Within PET-OMat-S (machine-learned potential), a neutral V_Ta center in trigonal Hf1 Ta1 Te4 in P-3m1, trigonal (24-atom supercell, referenced to the pure elements) (remark: doubtful: it includes the strain energy of another functional's geometry) is found to have a formation energy of 1.74 eV. Within r2SCAN, a B_C center (next to 1 Nb, 4 Ta and 1 Ti) in orthorhombic C4 Nb1 Ta2 Ti1 in Cmmm, orthorhombic (x_B = 25%) is found to have a density of states within about 0.4 eV of the Fermi level of 0.302 states/eV per atom. Within HSE06@PBE, trigonal In2 S1 Se1 in P-3m1, trigonal is found to have a theoretical smallest direct gap of 1.233 eV. Within PBEsol, monoclinic Ge1 Mg2 N4 Sn1 in Pc, monoclinic is found to have an elastic Debye temperature of 543.0 K. The (100) surface of K5Cl3Br2 in Immm (4.5 Å film) was studied in PET-OMat-S (machine-learned potential), where its surface energy equals 0.20 J/m2. A neutral O_i center in tetragonal H1 Na1 in I4/mmm, tetragonal (32-atom supercell at +1% equibiaxial strain parallel to (001), H-rich growth conditions) was studied in SevenNet-l3i5+D3(BJ) (machine-learned potential), where its formation energy equals -3.28 eV. Within HSEsol, a (100) slab of Na1 Sb1 Zn1 (~9 Å thick, outermost Zn replaced by Mg) is found to have an ionization potential of 3.86 eV. Within r2SCAN, the (100) face of orthorhombic C1 N1 Ti4 in Cmmm, orthorhombic (10.6 Å slab) (remark: doubtful: it includes the strain energy of another functional's geometry) is found to have a surface energy of 2.79 J/m2.